First-principles data

r²SCAN+U gives Np2AcCs2O7 (space group P2_1, no. 4) a magnetic moment of 0.00 μ_B/atom.
DFT (r2SCAN) predicts that SnAu6Sr12 (space group Im-3, no. 204) has an elastic constant C11 of 43.5 GPa, an elastic constant C12 of 14.5 GPa and an elastic constant C44 of 6.2 GPa.
r²SCAN+rVV10 gives C12H7Br3O (space group P-1, no. 2) an elastic constant C44 of 6.0 GPa, an elastic constant C55 of 5.6 GPa, an elastic constant C66 of 8.9 GPa, an elastic constant C14 of -0.1 GPa, an elastic constant C15 of -0.3 GPa and an elastic constant C16 of -3.3 GPa.
r²SCAN shifted to the HSE06 gap predicts that InTiIrO6 (space group P42nm) has a theoretical absorption onset relative to the band gap of 0.16 eV, a direct-transition absorption onset at α = 10 × 10⁴ cm⁻¹ of 2.08 eV, an absorption coefficient at 589 nm from direct transitions of 14 per μm and an ideal PCE at 0.5 μm absorber thickness (direct transitions only) of 26.1 %.
DFT (r2SCAN) predicts that Sn2Au4CaSr (space group R-3m, no. 166) has a real dielectric function ε_1(633 nm) of -16 and an absorptive part ε_2 of the complex permittivity for 633 nm light of 13.
DFT (r2SCAN) gives Ca3Pd2Ge4 (space group C2/m) an average volume per atom of 21.0 A^3/atom.
DFT (r2SCAN) gives TlCs3F6 (space group I4/mmm, no. 139) a ρ of 4.87 g/cm3.
r²SCAN+SOC predicts that C10H16N2O4 (space group P2_1/c, no. 14) has a hole-band spin splitting of 0.00 meV, a VB spin-splitting coefficient α of 0.00 eV Å, an energy separation of the spin-split conduction bands of 0.00 meV and a conduction-band spin-splitting constant α of 0.00 eV Å.
DFT (r2SCAN) gives KTP-type RbSnO5As a theoretical VBM–CBM gap of 3.09 eV.
DFT (r2SCAN) predicts that Nb2C (space group Pbcn, no. 60) has a bare Drude plasma energy of 2.71 eV, a minimum unscreened plasma energy over polarizations of 2.41 eV, a lowest-energy plasmon of 22.00 eV, a total solar absorptance of an opaque surface of 44 %, a VLT (10 nm film) of 21 % and a spectral width of the hyperbolic regime of 0.00 eV.
DFT (r2SCAN) predicts that Mg5Pt3 (space group C2/m) has an Im ε_inter at ħω = 0.5 eV of 123, an Im ε_inter at ħω = 0.75 eV of 71, an Im ε_inter at ħω = 1 eV of 38, an Im ε_inter at ħω = 1.25 eV of 25, an Im ε_inter at ħω = 1.5 eV of 19 and an Im ε_inter at ħω = 2 eV of 10.
DFT (r2SCAN) gives PtCa6Ba2 (space group Fm-3m, no. 225) a mean imaginary part of the interband dielectric function from 800 to 2500 nm of 27.
r²SCAN shifted to the HSE06 gap predicts that Cu2CdGeSeS3 (space group Cm) has a real part of the refractive index at 589 nm with the electric field 7° off the a axis of 3.01, an index of refraction for b-polarized light (589 nm) of 3.02 and a RI at 589 nm (close to the ab-plane normal) of 3.16.
r²SCAN+rVV10 predicts that Au4KRbP2 (space group I-4m2, no. 119) has an E above hull of 58 meV per atom, a crystal binding energy relative to isolated atoms of 3.37 eV/atom, a ρ of 6.70 g/cm3 and a ΔH_f (incl. SOC) of -0.352 eV/atom.
r²SCAN+rVV10 gives PH4I (space group P4/nmm) an average volume per atom of 15.1 A^3/atom.
r²SCAN shifted to the HSE06 gap gives ZrCuTlSe2S (space group Cmcm, no. 63) a theoretical absorption onset relative to the band gap of 0.16 eV, a direct-transition absorption onset at α = 10 × 10⁴ cm⁻¹ of 2.31 eV, an absorption coefficient at 589 nm from direct transitions of 8.1 per μm and an ideal PCE at 0.5 μm absorber thickness (direct transitions only) of 28.9 %.